Relaxed structures from a DFT study of interstitial H near the interface of SiO2 on GaN(1-100)

They can include metastable forms and reference structures, such as a clean host or a free molecule. Learned potentials proposed many of the starting structures, and made any amorphous part.

A periodic cell (Ga80H5N80O70Si35, charge -1), relaxed in r2SCAN:
270
Lattice="12.7344 0 0 0 10.3688 0 -0.7418 0.9081 25.2844" pbc="T T T"
N 10.891 4.697 0.397
Ga 10.919 2.727 0.585
N 4.573 4.856 0.614
Ga 10.941 7.933 0.641
Ga 1.403 8.053 0.612
N 1.478 10.044 0.598
Ga 1.417 2.804 0.687
N 7.702 4.616 0.672
N 1.405 4.757 0.664
Ga 7.748 8.026 0.686
N 10.862 9.89 0.653
Ga 4.604 2.898 0.8
Ga 4.561 8.075 0.81
N 4.636 10.029 0.821
Ga 7.744 2.71 0.946
N 7.711 9.999 0.892
Ga 12.534 0.244 1.5
Ga 9.336 5.366 1.53
Ga 12.487 5.428 1.462
N 12.525 2.195 1.57
Ga 6.173 5.438 1.644
Ga 2.976 5.491 1.598
N 9.349 7.316 1.616
N 12.556 7.38 1.581
Ga 9.359 0.218 1.726
Ga 3.001 0.295 1.694
N 2.997 2.245 1.682
N 9.419 2.162 1.718
N 2.931 7.434 1.675
N 6.171 7.382 1.68
Ga 6.162 0.278 1.836
N 6.123 2.217 1.828
N 12.525 4.794 3.338
Ga 12.532 2.832 3.415
N 2.993 4.821 3.43
N 9.364 4.782 3.402
Ga 12.549 8.013 3.424
N 12.551 9.978 3.371
Ga 9.394 2.83 3.518
Ga 2.989 2.866 3.507
N 6.169 4.813 3.483
Ga 2.961 8.036 3.508
Ga 6.178 8.009 3.525
Ga 9.369 7.976 3.462
N 9.372 9.935 3.522
N 2.99 9.993 3.496
Ga 6.169 2.864 3.608
N 6.17 9.959 3.605
Ga 1.374 5.438 4.34
Ga 10.965 5.426 4.341
Ga 10.986 0.23 4.382
Ga 1.376 0.259 4.374
N 1.379 2.215 4.375
N 7.797 2.197 4.44
N 10.984 2.188 4.404
Ga 7.787 5.432 4.387
Ga 4.568 5.454 4.409
N 1.374 7.39 4.41
N 4.561 7.399 4.424
N 7.783 7.376 4.416
N 10.975 7.376 4.382
Ga 7.793 0.238 4.455
Ga 4.564 0.26 4.462
N 4.559 2.215 4.458
Ga 1.396 2.846 6.223
Ga 10.974 2.838 6.239
N 1.4 4.801 6.182
N 4.589 4.809 6.242
N 7.788 4.796 6.22
N 10.968 4.794 6.187
Ga 10.984 8.015 6.236
N 1.402 9.983 6.207
N 10.984 9.97 6.217
Ga 7.799 2.843 6.273
Ga 4.584 2.856 6.283
Ga 1.4 8.027 6.256
Ga 4.576 8.028 6.276
Ga 7.787 8.02 6.263
N 4.577 9.98 6.271
N 7.79 9.972 6.271
N -0.179 2.198 7.149
Ga -0.18 5.434 7.145
N 2.982 2.208 7.15
N 6.196 2.209 7.163
N 9.39 2.2 7.173
Ga 2.98 5.442 7.156
Ga 6.199 5.439 7.165
Ga 9.385 5.429 7.15
N -0.171 7.387 7.198
N 2.983 7.396 7.202
N 6.179 7.39 7.17
N 9.394 7.382 7.151
Ga -0.172 10.612 7.16
Ga 2.98 10.622 7.168
Ga 6.184 10.62 7.166
Ga 9.397 10.613 7.16
Ga -0.177 2.845 8.986
Ga 9.392 2.846 9.024
Ga 3.001 2.853 8.985
Ga 6.214 2.861 9.003
N -0.168 4.799 8.969
N 2.99 4.808 8.984
N 6.216 4.811 8.998
N 9.387 4.793 8.974
Ga 6.184 8.027 9.021
Ga 9.408 8.019 8.996
N -0.156 9.965 8.982
N 2.998 9.981 8.986
N 6.187 9.979 8.978
N 9.393 9.976 8.983
Ga -0.142 8.016 9.067
Ga 2.992 8.033 9.071
N 1.413 2.192 9.875
N 4.613 2.2 9.868
N 10.984 2.184 9.919
Ga 10.974 5.402 9.939
Ga 4.6 5.452 9.895
N 7.804 7.373 9.87
Ga 1.423 10.595 9.942
Ga 4.593 10.608 9.908
Ga 7.78 10.643 9.874
Ga 10.994 10.607 9.902
N 7.791 2.23 9.951
Ga 7.827 5.416 9.973
Ga 1.396 5.455 9.956
N 4.59 7.405 9.988
N 10.987 7.369 9.951
N 1.44 7.404 10.077
Ga 1.425 2.909 11.664
Ga 4.616 2.877 11.673
N 10.953 4.74 11.716
N 4.614 4.829 11.693
Ga 7.822 8.045 11.665
N 1.449 9.932 11.748
N 4.586 9.968 11.716
N 7.764 9.997 11.663
N 11.003 9.966 11.718
Ga 11.019 2.84 11.765
Ga 7.797 2.899 11.82
N 7.874 4.826 11.822
N 1.363 4.859 11.768
Ga 10.992 8.013 11.783
Ga 4.622 8.03 11.867
Ga 1.451 8.01 12.024
N 3.017 2.233 12.523
N -0.086 2.125 12.632
N 9.406 2.169 12.631
N 6.298 7.364 12.643
Ga 9.374 10.618 12.561
N 6.169 2.171 12.717
Ga 3.005 5.396 12.681
Ga 6.236 5.397 12.68
N 9.356 7.506 12.693
Ga -0.138 10.538 12.69
Ga 3.017 10.621 12.707
Ga 6.186 10.579 12.652
Ga -0.349 5.389 12.901
N -0.195 7.375 12.896
Ga 9.524 5.502 13.017
N 3.15 7.362 13.132
H 9.422 2.426 13.622
H 10.923 5.753 13.93
Si 2.996 2.832 14.182
O 2.981 4.417 14.184
O 5.937 4.436 14.194
O 6.08 9.594 14.187
O 9.182 9.904 14.194
H 2.958 10.268 14.177
Si 0.172 2.695 14.277
Si 5.836 2.855 14.323
O 0.02 4.27 14.314
Si 6.41 8.03 14.278
Si 9.252 8.307 14.279
O -0.109 9.633 14.283
Si 12.19 8.108 14.507
O 8.722 5.084 14.664
O 1.638 2.222 14.831
O 4.378 2.3 14.829
Si 3.676 7.471 14.9
O 7.866 7.762 14.948
O 5.267 7.129 14.992
O 10.637 7.928 14.999
O 11.814 1.845 15.097
O 6.826 2.242 15.421
O 0.182 7.332 15.727
O 3.671 8.91 15.698
O 2.923 6.426 15.881
O 10.021 3.368 16.104
Si 9.053 4.671 16.168
Si 11.147 2.308 16.476
Si 7.092 2.675 16.952
O 7.743 4.138 16.963
O 10.538 0.987 17.175
O 9.675 5.733 17.23
Si 0.099 7.53 17.343
Si 3.871 9.183 17.292
O -0.48 2.996 17.426
O 7.941 1.415 17.464
Si 2.804 6.412 17.506
O 0.409 9.106 17.546
O 2.779 10.333 17.633
O 1.247 6.545 17.931
O 5.864 2.827 17.979
O 3.576 7.75 18.012
O 5.266 9.641 18.011
Si 9.299 1.069 18.203
O 3.451 5.12 18.241
O 11.48 7.234 18.164
Si 1.387 10.04 18.406
Si 10.109 6.486 18.582
O 0.652 1.035 18.789
Si 0.27 2.596 18.793
O 1.558 3.51 18.906
O 9.137 10.036 18.919
O 8.936 7.499 19.064
O 9.591 2.298 19.22
Si 2.979 4.036 19.366
Si 5.555 2.53 19.531
O 3.965 2.779 19.585
Si 5.615 9.837 19.607
O 1.774 9.196 19.71
Si 8.573 8.861 19.844
O 5.956 1.019 19.905
O 10.382 5.573 19.922
O 6.954 8.991 20.02
O 12.056 2.903 20.056
Si 10.593 2.39 20.486
O 4.31 9.501 20.532
O 6.339 3.451 20.63
O 2.895 4.702 20.834
O 3.169 7.229 20.836
Si 2.864 8.8 20.813
O 10.751 0.885 21.02
O 8.076 5.371 21.126
O 5.33 5.787 21.178
Si 9.676 5.076 21.302
O 9.414 8.981 21.251
O 9.949 3.484 21.483
Si 6.595 4.802 21.482
Si 3.732 5.897 21.498
O 12.054 8.988 21.776
Si 10.672 9.857 21.823
O 2.057 9.14 22.166
O 10.301 5.753 22.676
Si 0.573 9.297 22.796
O 6.624 4.678 23.11
O 3.4 5.854 23.095
O 0.315 10.888 23.116
O 10.529 10.36 23.35
O 2.642 0.908 23.837
O 8.227 11.061 23.815
O 8.245 6.576 23.915
O 5.444 11.103 23.88
Si 9.852 6.45 24.081
O 5.608 6.818 24.091
Si 6.866 5.835 24.216
O 0.531 8.438 24.162
Si 9.764 1.024 24.291
Si 1.106 1.3 24.259
O 10.133 2.585 24.356
O 0.803 2.865 24.364
Si 4.018 6.65 24.35
O 10.415 7.909 24.357
Si 6.879 1.195 24.538
Si 4.042 1.321 24.497
O 4.088 2.917 24.538
O 3.482 8.138 24.518
H 7.046 8.726 24.463
O 6.985 2.77 24.653
H 0.699 6.002 24.982

A periodic cell (Ga80H5N80O70Si35, charge -1), relaxed in r2SCAN:
270
Lattice="12.7344 0 0 0 10.3688 0 -0.7418 0.9081 25.2844" pbc="T T T"
N 10.889 4.701 0.41
Ga 10.91 2.728 0.589
N 4.569 4.857 0.609
Ga 1.394 8.054 0.604
N 1.466 10.045 0.592
Ga 1.405 2.805 0.683
N 7.705 4.616 0.678
N 1.395 4.758 0.659
Ga 10.934 7.939 0.653
Ga 7.742 8.027 0.686
N 10.851 9.893 0.659
Ga 4.595 2.898 0.798
Ga 4.554 8.076 0.806
N 4.626 10.03 0.82
Ga 7.737 2.709 0.945
N 7.702 9.999 0.893
Ga 12.524 0.245 1.501
Ga 9.333 5.366 1.538
Ga 12.481 5.429 1.468
N 12.516 2.195 1.571
Ga 6.169 5.437 1.641
Ga 2.967 5.491 1.588
N 9.341 7.316 1.619
N 12.552 7.382 1.583
Ga 9.349 0.219 1.729
Ga 2.988 0.294 1.689
N 2.984 2.245 1.675
N 9.41 2.162 1.72
N 2.922 7.433 1.665
N 6.164 7.381 1.676
Ga 6.153 0.278 1.834
N 6.115 2.217 1.825
N 12.511 4.792 3.339
Ga 12.516 2.83 3.417
N 2.976 4.818 3.421
N 9.354 4.78 3.406
Ga 12.537 8.013 3.423
N 12.535 9.977 3.371
Ga 9.382 2.828 3.522
Ga 2.968 2.863 3.501
N 6.158 4.809 3.478
Ga 2.945 8.034 3.499
Ga 6.166 8.007 3.52
Ga 9.357 7.975 3.464
N 9.358 9.933 3.523
N 2.969 9.991 3.49
Ga 6.157 2.86 3.605
N 6.157 9.956 3.602
Ga 1.358 5.435 4.337
Ga 10.953 5.424 4.344
Ga 10.971 0.229 4.386
Ga 1.357 0.257 4.374
N 1.361 2.213 4.377
N 4.541 2.209 4.442
N 7.784 2.193 4.439
N 10.971 2.186 4.41
Ga 4.553 5.45 4.392
Ga 7.776 5.427 4.384
N 1.362 7.386 4.405
N 4.545 7.395 4.411
N 7.769 7.371 4.411
N 10.963 7.374 4.38
Ga 7.779 0.234 4.456
Ga 4.545 0.255 4.452
Ga 1.363 2.84 6.23
Ga 10.955 2.832 6.25
N 1.375 4.795 6.178
N 4.568 4.799 6.22
N 7.776 4.787 6.216
N 10.952 4.79 6.187
Ga 1.377 8.024 6.249
Ga 10.967 8.013 6.234
N 1.373 9.979 6.207
N 10.964 9.966 6.219
Ga 4.556 2.846 6.263
Ga 7.787 2.833 6.276
Ga 4.553 8.021 6.261
Ga 7.772 8.013 6.256
N 4.55 9.97 6.259
N 7.774 9.965 6.271
N 2.958 2.197 7.135
N 6.167 2.194 7.132
Ga -0.202 5.426 7.149
Ga 2.961 5.435 7.131
Ga 6.178 5.428 7.136
N 6.156 7.378 7.148
N 9.377 7.374 7.144
Ga 6.158 10.608 7.15
N -0.206 2.2 7.175
N 9.374 2.197 7.186
Ga 9.372 5.42 7.151
N -0.188 7.382 7.195
N 2.962 7.387 7.189
Ga -0.198 10.616 7.171
Ga 2.954 10.612 7.159
Ga 9.38 10.613 7.167
Ga -0.241 2.829 9.043
Ga 2.966 2.836 8.966
Ga 6.174 2.836 8.963
N -0.195 4.791 8.977
N 2.972 4.793 8.954
N 6.188 4.788 8.963
N 9.38 4.777 8.977
Ga 6.156 8.01 8.995
Ga 9.391 8.024 8.983
N -0.193 9.974 8.993
N 2.963 9.966 8.978
N 6.149 9.957 8.959
N 9.378 9.976 8.989
Ga 9.398 2.822 9.063
Ga -0.169 8.028 9.057
Ga 2.964 8.023 9.055
N 4.578 2.179 9.843
N 7.778 7.341 9.829
N 1.392 2.175 9.867
N 7.738 2.196 9.894
Ga 1.387 5.448 9.907
Ga 4.58 5.435 9.856
Ga 7.797 5.39 9.912
Ga 10.956 5.415 9.94
N 10.967 7.375 9.926
Ga 1.391 10.582 9.943
Ga 4.56 10.588 9.894
Ga 7.747 10.612 9.852
Ga 10.967 10.653 9.946
N 10.95 2.224 10.036
N 4.563 7.385 9.965
N 1.413 7.395 10.07
Ga 4.576 2.841 11.646
N 4.598 4.797 11.65
Ga 7.782 7.992 11.624
N 7.704 9.918 11.627
Ga 7.703 2.81 11.745
Ga 1.409 2.853 11.656
N 1.403 4.822 11.71
N 4.539 9.946 11.707
N 10.985 9.924 11.731
N 7.818 4.756 11.761
N 10.949 4.883 11.772
Ga 4.59 8.014 11.838
Ga 10.979 7.978 11.765
N 1.411 9.921 11.758
Ga 1.427 8.008 12.016
Ga 10.909 2.933 12.197
N 3.003 2.225 12.533
Ga 9.316 10.503 12.537
N 9.198 2.012 12.58
Ga 3.019 5.399 12.637
Ga 6.186 5.361 12.629
N 6.262 7.314 12.605
N 9.329 7.414 12.636
Ga 6.149 10.531 12.632
N -0.043 2.113 12.68
N 6.105 2.122 12.685
Ga -0.174 10.545 12.718
Ga 2.981 10.615 12.716
Ga -0.176 5.357 12.762
Ga 9.374 5.418 12.812
N -0.214 7.314 12.907
N 3.12 7.356 13.105
H 9.156 2.25 13.572
H 10.74 3.428 13.731
O 3.084 4.455 14.15
Si 3.013 2.868 14.18
O 6.072 4.392 14.157
Si 6.38 7.965 14.246
Si 9.228 8.161 14.245
O 6.073 9.534 14.164
O 9.178 9.757 14.169
H 2.912 10.27 14.189
Si 0.169 2.78 14.297
Si 5.849 2.819 14.293
O 0.099 4.389 14.289
O -0.181 9.591 14.285
Si 12.171 8.057 14.509
O 9.199 5.257 14.628
O 4.386 2.321 14.831
O 1.655 2.344 14.865
O 5.227 7.07 14.95
Si 3.648 7.46 14.879
O 7.827 7.643 14.908
O 10.622 7.745 14.934
O 11.943 1.861 15.206
O 6.827 2.179 15.387
O 3.692 8.903 15.672
O 0.172 7.338 15.755
O 2.872 6.441 15.866
Si 9.222 4.717 16.13
O 10.101 3.366 16.219
Si 11.247 2.321 16.56
O 7.78 4.222 16.677
Si 7.191 2.741 16.86
O 10.659 0.999 17.281
O 9.726 5.736 17.286
Si 3.897 9.186 17.266
O 8.081 1.518 17.38
Si 0.114 7.568 17.365
O -0.405 3.05 17.506
Si 2.804 6.43 17.494
O 0.431 9.145 17.535
O 2.809 10.34 17.61
O 6.043 2.944 17.972
O 1.26 6.58 17.956
O 3.607 7.753 17.984
O 5.291 9.646 17.985
Si 9.356 1.115 18.226
O 3.465 5.132 18.2
O 11.5 7.294 18.2
Si 1.425 10.057 18.401
Si 10.146 6.521 18.621
O 0.718 1.052 18.831
Si 0.331 2.611 18.863
O 9.093 10.086 18.923
O 1.614 3.523 18.996
O 8.958 7.529 19.074
O 9.614 2.336 19.264
Si 3.058 4.052 19.35
Si 5.656 2.573 19.488
O 4.061 2.802 19.492
Si 5.638 9.866 19.579
O 1.811 9.178 19.683
O 6.028 1.046 19.83
Si 8.572 8.889 19.847
O 10.434 5.615 19.961
O 6.952 8.996 20.021
O 12.103 2.898 20.12
Si 10.627 2.405 20.524
O 4.325 9.568 20.51
O 6.384 3.472 20.642
O 3.023 4.714 20.818
O 3.246 7.263 20.839
Si 2.898 8.826 20.803
O 10.761 0.892 21.034
O 8.128 5.389 21.142
O 5.412 5.838 21.187
Si 9.725 5.097 21.331
O 9.416 9.002 21.252
O 9.995 3.507 21.519
Si 6.648 4.822 21.492
Si 3.812 5.929 21.494
O 12.058 8.989 21.776
Si 10.679 9.863 21.832
O 2.067 9.156 22.144
O 10.337 5.77 22.707
Si 0.585 9.302 22.785
O 6.657 4.685 23.119
O 3.44 5.863 23.081
O 0.315 10.891 23.104
O 10.53 10.361 23.36
O 2.634 0.91 23.837
O 8.221 11.061 23.816
O 8.258 6.59 23.927
O 5.437 11.101 23.88
Si 9.865 6.461 24.103
O 5.622 6.825 24.103
Si 6.882 5.844 24.225
O 0.549 8.443 24.15
Si 9.757 1.024 24.297
Si 1.097 1.303 24.254
Si 4.03 6.654 24.35
O 10.124 2.586 24.361
O 0.79 2.867 24.359
O 10.429 7.919 24.373
Si 6.872 1.193 24.538
Si 4.035 1.322 24.496
O 4.082 2.918 24.536
O 3.489 8.142 24.511
H 7.049 8.734 24.462
O 6.975 2.768 24.654
H 0.684 6.003 24.977

A periodic cell (Ga80H5N80O70Si35, charge -1), relaxed in r2SCAN:
270
Lattice="12.7344 0 0 0 10.3688 0 -0.7418 0.9081 25.2844" pbc="T T T"
N 10.89 4.701 0.401
Ga 10.905 2.728 0.585
N 4.57 4.843 0.618
Ga 10.93 7.932 0.635
Ga 1.39 8.04 0.605
N 10.851 9.888 0.632
N 1.464 10.031 0.589
Ga 1.403 2.793 0.677
N 7.708 4.608 0.684
N 1.394 4.746 0.656
Ga 7.738 8.016 0.671
Ga 4.592 2.885 0.795
Ga 4.548 8.063 0.799
N 4.622 10.017 0.815
Ga 7.732 2.698 0.939
N 7.698 9.987 0.887
Ga 12.52 0.234 1.49
Ga 9.334 5.361 1.535
Ga 12.48 5.42 1.464
N 12.511 2.185 1.561
Ga 6.168 5.426 1.646
Ga 2.964 5.478 1.59
N 9.337 7.309 1.602
N 12.543 7.372 1.571
Ga 9.347 0.209 1.714
Ga 2.985 0.281 1.687
N 2.981 2.232 1.671
N 9.406 2.153 1.713
N 2.919 7.42 1.66
N 6.163 7.37 1.663
Ga 6.148 0.266 1.828
N 6.111 2.205 1.821
N 12.502 4.779 3.333
Ga 12.509 2.817 3.408
N 2.968 4.804 3.421
N 9.345 4.769 3.399
Ga 9.345 7.966 3.446
Ga 12.526 8 3.413
N 12.526 9.965 3.36
Ga 2.963 2.849 3.497
Ga 9.372 2.817 3.513
N 6.151 4.797 3.478
Ga 2.939 8.019 3.495
Ga 6.161 7.996 3.507
N 9.35 9.924 3.509
N 2.963 9.977 3.487
Ga 6.146 2.848 3.6
N 6.146 9.945 3.595
Ga 1.348 5.422 4.335
Ga 10.942 5.413 4.336
Ga 1.349 0.24 4.37
Ga 7.769 0.223 4.442
Ga 10.963 0.217 4.374
N 1.354 2.196 4.366
N 4.534 2.196 4.443
N 7.774 2.182 4.431
N 10.961 2.173 4.396
Ga 4.545 5.437 4.393
Ga 7.768 5.417 4.38
N 1.351 7.372 4.388
N 4.546 7.381 4.392
N 7.762 7.361 4.4
N 10.946 7.362 4.357
Ga 4.536 0.242 4.452
Ga 1.358 2.825 6.214
Ga 10.942 2.819 6.231
N 1.358 4.778 6.176
N 4.558 4.782 6.219
N 7.762 4.777 6.212
N 10.931 4.772 6.178
Ga 1.364 7.997 6.24
Ga 4.549 8.009 6.242
Ga 7.758 8.002 6.247
Ga 10.945 8 6.208
N 1.362 9.957 6.2
N 10.949 9.956 6.208
Ga 4.545 2.831 6.268
Ga 7.766 2.824 6.261
N 4.54 9.961 6.261
N 7.757 9.953 6.256
N 2.944 2.177 7.132
N 6.161 2.185 7.144
N 12.517 2.174 7.143
Ga 2.948 5.423 7.131
Ga 6.163 5.418 7.136
Ga 9.357 5.413 7.142
Ga 12.511 5.417 7.141
N 2.97 7.37 7.139
N 6.15 7.368 7.142
N 9.36 7.364 7.139
N 12.505 7.365 7.144
Ga 6.147 10.597 7.147
Ga 9.362 10.595 7.146
N 9.354 2.183 7.167
Ga -0.204 10.588 7.164
Ga 2.935 10.591 7.167
N 2.955 4.758 8.949
Ga -0.22 2.809 8.981
Ga 2.944 2.808 8.966
Ga 6.163 2.831 8.977
Ga 9.344 2.828 9.012
N -0.234 4.757 8.97
N 6.174 4.782 8.969
N 9.353 4.776 8.979
Ga -0.17 7.989 9.027
Ga 2.925 7.995 9.027
Ga 6.137 8.002 8.989
Ga 9.377 8.005 8.982
N -0.21 9.952 8.99
N 2.945 9.953 8.99
N 6.145 9.953 8.959
N 9.348 9.961 8.968
N 4.567 2.166 9.844
Ga 4.55 5.428 9.845
N 7.762 7.35 9.843
N 1.363 2.127 9.866
N 7.738 2.202 9.934
N 10.925 2.191 9.933
Ga 7.77 5.399 9.92
Ga 10.936 5.408 9.94
Ga 1.361 5.489 9.874
N 1.382 7.366 9.88
N 4.549 7.376 9.943
N 10.949 7.359 9.942
Ga 4.545 10.574 9.883
Ga 7.734 10.613 9.856
Ga 10.941 10.598 9.894
Ga 1.371 10.495 10.002
Ga 4.561 2.846 11.635
Ga 1.365 2.882 11.619
N 4.574 4.791 11.646
Ga 7.776 8.024 11.633
N 1.352 4.843 11.691
N 4.533 9.95 11.696
N 7.716 9.97 11.65
N 10.934 9.954 11.698
Ga 7.714 2.827 11.799
Ga 10.934 2.858 11.768
N 7.794 4.769 11.779
N 10.91 4.802 11.797
Ga 4.565 8.01 11.807
Ga 10.994 8.004 11.774
N 1.383 9.942 11.88
N 2.955 2.271 12.503
N 9.333 2.138 12.631
N -0.178 2.168 12.612
Ga 2.985 5.415 12.603
Ga 6.149 5.379 12.622
N 6.248 7.327 12.592
N 9.321 7.423 12.646
Ga 6.129 10.528 12.645
Ga 9.319 10.569 12.578
N 6.087 2.129 12.707
Ga -0.203 5.407 12.742
Ga -0.26 10.569 12.722
Ga 3.003 10.679 12.714
Ga 9.348 5.445 12.804
Ga 1.483 8.251 12.9
N -0.318 7.329 13.01
N 3.233 7.303 13.126
H 9.356 2.416 13.614
Si 2.899 2.9 14.147
O 2.884 4.486 14.138
Si 0.038 2.794 14.233
O 6.022 4.412 14.159
Si 6.349 7.944 14.243
O 6.072 9.518 14.169
O 9.085 9.768 14.172
H 3.128 10.396 14.198
Si 5.766 2.845 14.304
O -0.179 4.373 14.251
Si 9.164 8.175 14.254
O 12.119 9.673 14.293
H 1.561 8.671 14.414
O 9.454 4.997 14.584
Si 12.006 8.094 14.59
O 1.513 2.323 14.765
O 4.278 2.401 14.82
Si 3.66 7.465 14.907
O 7.793 7.572 14.889
O 5.234 7.044 14.989
O 10.479 7.714 15.034
O 11.652 1.97 15.058
O 6.688 2.157 15.408
O 3.759 8.911 15.704
O 0.024 7.41 15.845
O 2.827 6.475 15.879
Si 9.363 4.721 16.164
O 7.908 4.137 16.545
Si 11.377 2.319 16.602
O 10.391 3.564 16.641
Si 7.272 2.696 16.807
O 8.245 1.467 17.132
O 9.623 5.898 17.248
O 0.052 2.731 17.268
Si 3.907 9.177 17.299
O 10.787 1.054 17.42
Si 0.047 7.636 17.444
Si 2.753 6.456 17.506
O 0.368 9.215 17.622
O 2.794 10.309 17.649
O 6.276 2.924 18.045
O 1.216 6.641 17.979
O 3.614 7.738 18.004
O 5.287 9.65 18.033
Si 9.36 1.066 18.185
O 3.388 5.132 18.184
O 11.449 7.348 18.296
Si 1.442 10.027 18.496
Si 10.092 6.545 18.644
Si 0.423 2.538 18.824
O 9.046 10 18.783
O 0.848 1.014 19.099
O 1.599 3.534 19.172
O 8.89 7.488 19.17
O 9.375 2.209 19.338
O 4.11 2.799 19.328
Si 3.087 4.04 19.347
Si 5.698 2.568 19.497
Si 5.622 9.864 19.628
O 11.908 2.949 19.741
O 1.829 9.047 19.695
Si 8.549 8.902 19.843
O 6.011 1.041 19.879
O 10.411 5.577 19.932
O 6.941 9.014 20.072
Si 10.57 2.381 20.42
O 4.315 9.546 20.554
O 6.324 3.466 20.701
O 3.185 4.644 20.834
Si 2.908 8.77 20.839
O 10.906 0.901 20.944
O 3.262 7.212 20.872
O 8.15 5.322 21.164
O 5.483 5.89 21.222
O 9.426 9.097 21.211
Si 9.749 5.061 21.325
O 10.062 3.475 21.488
Si 6.662 4.811 21.528
Si 3.881 5.903 21.521
O 12.062 8.974 21.773
Si 10.72 9.904 21.786
O 2.067 9.123 22.163
O 10.348 5.749 22.7
Si 0.582 9.277 22.792
O 3.477 5.819 23.097
O 0.32 10.867 23.106
O 6.653 4.675 23.151
O 10.534 10.425 23.299
O 2.633 0.898 23.83
O 8.215 11.05 23.807
O 8.262 6.58 23.918
O 5.431 11.086 23.873
Si 9.869 6.457 24.09
O 5.628 6.83 24.125
Si 6.885 5.845 24.239
O 0.536 8.417 24.155
Si 9.749 1.037 24.275
Si 1.097 1.287 24.253
O 10.419 7.925 24.346
O 10.097 2.601 24.351
O 0.785 2.851 24.353
Si 4.036 6.637 24.363
H 7.054 8.737 24.446
Si 6.866 1.178 24.533
Si 4.033 1.31 24.492
O 4.078 2.906 24.533
O 3.477 8.119 24.508
O 6.966 2.751 24.652
H 0.684 5.996 24.976
